With r2SCAN+rVV10, we obtain for the (010) surface of HgAl2Te4 [Pc] an ionization energy of 5.51 eV.
With r2SCAN, we obtain for the (0001) face of rhombohedral FO4Sm3 [R-3m] (remark: 4f levels left out) an ionization energy of 6.35 eV.
With r2SCAN+rVV10, we obtain for the (11-20) surface of NaSiN [R3m] an ionization energy of 2.38 eV.
With r2SCAN+rVV10, we obtain for the (001) face of orthorhombic BeO [Pnma] an ionization energy of 6.49 eV.